At the PBE+D3(BJ) level, ordered PtS0.25Se0.75Te (P3m1) (-1% [0001] uniaxial strain) shows a unit-cell edge length a of 3.907 Å, a lattice parameter c of 19.27 Å, a crystallographic density D_x of 10.17 g/cm3, a mean NN distance of 2.598 Å, a minimum distance from Se to its nearest neighbors of 2.552 Å and a longest Se–neighbour distance in the first coordination sphere of 2.579 Å.
According to RPBE, Sr2TiSnO6 (P4mm) (biaxial ε_∥ = +0.75%, (001) plane) has an electron effective mass m* of 2.92 m_e.
At the PBE level, BaAlSiH (P3m1) (biaxial ε_∥ = +1%, (10-10) plane) shows a calculated energy band gap of 0.69 eV.
According to MACE-MPA-0 (machine-learned potential), WAsBr (P-6m2) (remark: doubtful: it includes the strain energy of another functional's geometry) has a heat of formation of 0.16 eV per atom.
At the PBE level, InLiO (P4/mmm) shows a density of states within about 0.2 eV of the Fermi energy of 0.137 states/eV per atom and a ⟨v_F⟩ of 7.365 10⁵ m/s.
At the PBEsol level, β-trisilicon tetranitride (uniaxial strain ∥ [0001]: +1.5%, transverse dimensions constant) shows an electron effective mass m* of 0.49 m_e. As measured, Si3N4 (amorphous) has an electron mass of 0.5 m_e (film, approximate value).
According to PBEsol, GaAlO3 (R-3) has a unit-cell edge length a of 4.888 Å, a lattice parameter c of 13.26 Å, a crystallographic density D_x of 5.253 g/cm3 and a mean NN distance of 1.885 Å.
At the PBEsol level, Li2MnSiO4 (Fmm2) (-0.5% biaxial strain in the (100) plane) shows a longest O–neighbour distance in the first coordination sphere of 1.651 Å and an out-of-plane strain normal to (100) of 0.369 %.